Simulation summary

* monoclinic CdSbSe$_{2}$I(110) surface (C2/m), 7.9 Å slab: DFT-r2SCAN electron affinity 4.29 eV
* monoclinic zinc tungstate (ZnWO$_{4}$) (P2$_{1}$/c), (010) facet, 7.0 Å slab: DFT-HSE06 electron affinity 4.76 eV
* tetragonal chromium(II) bromide (CrBr$_{2}$) (P4$_{2}$/mnm), (001) facet, 7.5 Å slab: vdW-DF-cx electron affinity 5.09 eV
* CuGeAsSe (R3m), (11-20) surface, 3.9 Å film: DFT-r2SCAN electron affinity 4.20 eV
* orthorhombic InAl$_{2}$AsSb$_{2}$(010) surface (Imm2), 6.5 Å slab: PBEsol+SOC electron affinity 4.91 eV
* tetragonal ordered In$_{0.6}$Al$_{0.4}$Sb(100) surface (I-4m2), 9.0 Å slab: DFT-HSE06 electron affinity 3.74 eV
* orthorhombic LaSO(110) surface (Cmce), 5.4 Å slab: DFT-r2SCAN electron affinity 1.66 eV
* rhombohedral BaSrSbI(11-20) surface (R3m), 9.8 Å slab: DFT-r2SCAN electron affinity 2.17 eV
* CaGeO3 (R-3), (11-20) surface, 5.2 Å film: DFT-r2SCAN electron affinity 2.67 eV
* HgZn$_{2}$S$_{3}$, thin film exposing the (11-20) face, ~8 Å thick, indexed on the ordered crystal's axes: DFT-HSE06 electron affinity 3.84 eV
* trigonal In$_{5}$AlAs$_{6}$(10-10) surface (P31m), 6.4 Å slab: DFT-r2SCAN electron affinity 4.12 eV
* monoclinic HfSnSe$_{4}$ (P2$_{1}$/m), ultrathin sheet, 1 monolayer: DFT (LDA) electron affinity 5.49 eV
* CaMgGe (P4/nmm), (100) surface, 13.1 Å film: DFT-PBEsol electron affinity 3.19 eV
* tetragonal LiUN$_{2}$(001) surface (I4$_{1}$/amd), 13.8 Å slab: DFT-r2SCAN electron affinity 1.92 eV
* trigonal SrZn$_{2}$F$_{6}$(11-20) surface (P-31m), 5.3 Å slab: DFT-PBEsol electron affinity 3.28 eV
* monoclinic AsP$_{3}$ (Cm), ultrathin sheet, 2-layer slab: r2SCAN+rVV10 (remark: doubtful) electron affinity 4.67 eV